Crystal & Symmetry & Functional & Result \\
\hline
CuGa3Bi2Se2 & P-4m2 & PBEsol+D3(BJ) & enthalpy of formation -0.09 eV atom⁻¹ \\
KBaBi & F-43m & PET-OMat-S+D3(BJ) (machine-learned potential) & Voigt–Reuss–Hill shear modulus 6.13 GPa; modulus of elasticity (Hill average) 16.71 GPa; elastic constant C$_{11}$ 31.17 GPa; elastic constant C$_{12}$ 14.86 GPa; elastic constant C$_{44}$ 5.06 GPa; ν (Hill average) 0.363 \\
Pt$_{4}$Ru & No. 166 & MACE-MPA-0 (machine-learned potential) & enthalpy of formation 0.00 eV atom⁻¹ \\
Mg$_{3}$Rh$_{2}$Ba & No. 191 & PBEsol & lowest Γ-point phonon frequency excluding acoustic modes (imaginary reported as negative) 64.47 1/cm \\